With r2SCAN molecular dynamics, we obtain for the recoil ejection of N from the surface of N/Cu(110) at a coverage of 5.6 atoms/nm² (outward normal impulse on an outermost nitrogen atom bound to the surface via 4 copper neighbors, recoil energy 5.747 eV, one trajectory in a 0.72 nm² simulation cell at 0 K) an E_kin,⊥ of the N atom at 104.04 fs of 0.17 eV.